| crystal | space group | system | functional | remark | result |
|---|---|---|---|---|---|
| cubic SrTiO3:H (Pm-3m) with H_O on 1.23% of O sites, 6.2×10²⁰ cm⁻³ | - | periodic array of neutral dopants, at the undoped r2SCAN lattice, no spin-orbit coupling | LAK on r²SCAN geometries | not checked against measurements | ε_F − ε_c 0.104 eV |
| (0001) surface of β-Si3N4 bearing 6.0 NH2 and 6.0 NH per square nanometer | - | band of the antisymmetric N-H stretch of weakly hydrogen-bonded NH2 bonded to Si (2 modes per cell) at the reacting site after the step N-MoF5* + NH3 → N-MoF4(NH2)* + HF (earlier: MoF6 binds at N-H and loses F as HF; one surface proton had also moved), 1.5 nm² cell | r²SCAN+rVV10 | such values missed their lab check in r2SCAN+rVV10; the product may have lower forms; rough for a hydrogen-bonded group | band position with Morse anharmonic correction 3444 cm⁻¹ |
| AlN(10-10) surface passivated with one fluorine atom on every top-layer aluminum and one hydrogen atom on every top-layer nitrogen | - | etch step *Al + *NH + HF(g) + H2O(g) → *Al-F + *NH-H + H2O(g) (HF splitting its H-F bond over Al and NH, with H2O as the proton's relay), 0.93 nm² cell | r²SCAN+rVV10 | - | vacuum-referenced highest occupied eigenvalue of the slab prior to the step -8.55 eV; vacuum-aligned LUMO level of the starting slab -3.28 eV |
| Zn(C2H5)2 on the (0001) surface of ruthenium precovered with 5.9 chlorine atoms per nm² | - | 1.02 nm² cell | rev-vdW-DF2 | this method missed its lab check on clean surfaces; an adsorbed state may be short-lived; only a state on top of the layer, and a chemisorbed one may have been missed | chemisorption or physisorption energy (negative if bound) -0.49 eV |
| 4H-SiC | - | nearest-neighbor F_{C}–Mg_{Si} pair, 4H polytype, charge 0, spin 1/2, on the hexagonal site of C and the quasi-cubic site of Si, about C1 symmetry, nucleus: Si with 4 C at 1.87 to 1.89 Å, 2.92 Å from the atom with the most spin | DFT-HSE06 | this charge is never the stable one | atomic spin population (Voronoi partitioning) 0.023 electrons; s-projected spin magnetization within the atom's PAW sphere 0.003 electrons; p-projected spin magnetization within the atom's PAW sphere 0.005 electrons; d contribution to the site's PAW-sphere spin magnetisation 0.005 electrons |
| formation of Ru(OH)(SH)F4 from RuOF4 and H2S via gas-phase addition | - | - | transition-state theory with Eckart tunneling on ωB97M-V//ωB97X-D3(BJ) | not checked against measurements; spin-contaminated; needs a change of spin, so may be far slower; another path, which needs no crossing of spins, may set the rate; a far lower saddle may exist; may be far slower at low pressure | log10 of the per-collision reaction probability at 100 °C for the triplet pathway in the high-pressure limit -15.7; log10 of the per-collision reaction probability at 200 °C for the triplet pathway in the high-pressure limit -13.3; log10 of the per-collision reaction probability at 300 °C for the triplet pathway in the high-pressure limit -11.6; log10 of the per-collision reaction probability at 400 °C for the triplet pathway in the high-pressure limit -10.3 |
| fluorinated monoclinic HfO2(001), with 7.6 bridging F per nm² | - | N atom (bonded to 2 C and Si) of intact adsorbed SiMe2(NMe2)2, coverage 0.95 per nm² | r²SCAN ΔSCF on r²SCAN+rVV10 geometries | not checked against measurements; one of several forms of this termination; the surface is metastable, as it has a lower form | N 1s XPS chemical shift vs. N bonded to 2 C and one Si in gas-phase BDMADMS 0.46 eV; initial-state contribution to ΔE_B(N 1s), referenced to the N site with one Si and 2 C neighbors in Si(CH3)2[N(CH3)2]2(g) 1.46 eV; final-state contribution to the N 1s binding-energy shift relative to N bonded to 2 C and Si in gas-phase SiMe2(NMe2)2 -1.00 eV |
| silicon nitride wet-etch step in which aqueous HF with H3PO4 breaks the Si-N bond of the model cluster Si(NH2)F2-NHSiH3 | - | 3 further explicit waters, etchant at 1 mol/L, its parts already together, associative path | r²SCAN-D4/SMD//B3LYP-D4 | this method missed its lab check; probably overstates the barrier, as another protonated group would leave first; ωB97M-V's Si-N barriers are far below those from measured etch rates | maximum Gibbs energy rise from the reactants or any minimum to a later transition state at 25 °C 81.3 kJ/mol; log10 of the pseudo-first-order Eyring rate constant per bond in s⁻¹ at 25 °C and 1 mol/L preassociated etchant -1.4 |
| inward H diffusion at Rh(100) | - | the most weakly bound atom of an adsorbed layer of 10.4 H atoms/nm² (6 per cell), with the others left on the surface, from its most stable site up to 2.15 Å deep to that 2.15 to 4.3 Å deep | rev-vdW-DF2 | not checked against measurements; the saddle leads to a state with another adatom moved | overall activation energy (no ZPE) 0.35 eV; zero-point vibrational energy (ZPVE) correction to the barrier height 0.08 eV; pre-exponential factor k_0 of the rate coefficient at 300 °C 5.9e+12 s⁻¹ |
| Ti-doped α-Ga2O3 (R-3c) with 3.12% of the Ga sites substituted (1.3×10²¹ cm⁻³) | - | periodic array of neutral dopants, at the undoped r2SCAN lattice, site symmetry 1, no spin-orbit coupling | DFT-r2SCAN | not checked against measurements; another form is close in energy, and other methods may prefer it; dopant states pin the Fermi level, so the carrier count is an estimate | mean energy of the third-lowest minority-spin Ti d level in the conduction band (above the valence band edge) 7.07 eV; bottom of the third-lowest minority-spin Ti d level in the conduction band (above the valence band edge) 6.94 eV; top of the third-lowest minority-spin Ti d level in the conduction band (above the valence band edge) 7.17 eV; filling of the third-lowest minority-spin Ti d level in the conduction band 0.0 %; share on Ti of the third-lowest minority-spin Ti d level in the conduction band 31 % |
| TaN(001)/a-HfO2/TaN(001) stack with 4.8 extra O atoms per nm² | - | N atom (bonded to 4 Ta at 2.02 to 2.15 Å; 2.7 Å from the defect's centre; 0.4 Å into the electrode from the electrode's outer plane) at interstitial N (1.6 Å into the amorphous HfO2 from the electrode's outer plane) in a stack | DFT-r2SCAN | one small model of the interface; the stack has a lower, rebuilt form; includes a wider rearrangement of the stack | q_Bader(N) in the ground state -1.65 e |
| gas-phase reaction Ti(CH3O)3I + CH3OH → Ti(CH3O)4 + HI | - | - | collision-limit rate theory on r²SCAN-D4//ωB97X-D3(BJ) | the same calculation in ωB97M-V missed its lab check on rates; no saddle was found, and the real rate may be far lower; a second search found a slower path, over a saddle | log10 of an upper bound on the high-pressure-limit rate coefficient in cm³ molecule⁻¹ s⁻¹ at 100 °C -13.6; log10 of an upper bound on the high-pressure-limit rate coefficient in cm³ molecule⁻¹ s⁻¹ at 200 °C -12.9; log10 of an upper bound on the high-pressure-limit rate coefficient in cm³ molecule⁻¹ s⁻¹ at 300 °C -12.4; log10 of an upper bound on the high-pressure-limit rate coefficient in cm³ molecule⁻¹ s⁻¹ at 400 °C -12.1 |
| amorphous InGaZnO4 with 6.9 OH per nm² | - | band of the antisymmetric C-H stretch of CH3 bonded to N (the higher in wavenumber of 2 such; 2 modes per cell) at the reacting site before the step O-H* + O-SiMe2(NMe2)* → (O)2SiMe2* + HNMe2 (earlier: SiMe2(NMe2)2 binds at O-H and loses NMe2 as HNMe2), 1.2 nm² cell | DFT-PBEsol | not checked against measurements; one small patch, and a learned potential made the glass | I_IR per cell (E ⊥ surface) 1.2 km/mol |
| Al3Cu2 | P-3m1 | freestanding 1-nm-thick (0001)-oriented thin film, 10 atomic layers, both faces Al-terminated and cut 0.95 Å above the next Cu layer, 300 K, current along [11-20] | DFT-r2SCAN | not checked against measurements | ballistic conductance per unit width 9.99 G₀/nm; ballistic conductance per unit cross-sectional area 0.776 ×10¹⁵ S/m²; area-normalized ballistic conductance relative to bulk 1.42; σ/σ_bulk (same constant τ) 1.16 |
| interstitial Ga near the a-HfO2/a-InGaZn4O7 interface | - | 4.0 Å into the amorphous InGaZn4O7 from interface 2, bonded to 5 O at charge +3, Fermi level at the VBM of amorphous InGaZn4O7, against α-Ga | DFT-r2SCAN | one site in one model; includes a wider rearrangement of the stack; not converged with the cell's size; not checked against measurements | formation energy of the +3 charge state -6.11 eV |
| gas-phase reaction MoH2Cp2 + cyclo[CH2SiH2CH2SiH2] → MoH(CH2SiH2CH2SiH3)Cp2 | - | second reactant: a molecular model of a carbosilane ring of two Si; surface modeled: a low-k organosilicate | ωB97M-V//ωB97X-D3(BJ) | not checked against measurements | enthalpy of reaction at 298 K -20.9 kJ/mol; ΔG_rxn (100 °C, 1 bar) 39.0 kJ/mol; ΔG_rxn (200 °C, 1 bar) 56.0 kJ/mol; ΔG_rxn (300 °C, 1 bar) 73.0 kJ/mol; ΔG_rxn (400 °C, 1 bar) 90.1 kJ/mol |